Computed values

- reaction Si2H6* → SiH3SiH2* + H* on Ni-terminated δ-Ni2Si(100) (axes b < a < c) precovered with 2.9 CH2CHCH2 per nm², slab cell with a surface area of 1.05 nm²: harmonic transition-state theory on optB88-vdW//rev-vdW-DF2 (remark: the same calculation in rev-vdW-DF2 missed its lab check on clean surfaces' barriers; the layer rearranges into a higher form than its reference, and a lower one may exist; it may split as it lands) base-10 logarithm of the forward reaction rate constant in s⁻¹ at 200 °C 12.7, base-10 logarithm of the forward reaction rate constant in s⁻¹ at 300 °C 12.8, base-10 logarithm of the forward reaction rate constant in s⁻¹ at 400 °C 12.9